Calculated properties

Al2CuLiGe4N8 [No. 1] by r²SCAN → cell volume per atom 11 Å³ per atom
Sc24Mg8B32F3 [P3m1] by r²SCAN → density 3.18 g cm⁻³, decomposition energy ΔEd (compound minus competing phases) 43 meV per atom, cohesive energy 5.51 eV atom⁻¹, DOS at the Fermi level 0.39 per eV per atom
W2Al3Bi3Se13 [No. 149], (0001) facet by r2SCAN+rVV10 → ionisation energy 4.4 eV
Sn3PtCs2 [No. 189] by r2SCAN+rVV10 → density 5.78 g cm⁻³, decomposition energy ΔEd (compound minus competing phases) 147 meV per atom, cohesive energy 3.37 eV atom⁻¹, DOS at the Fermi level 0.41 per eV per atom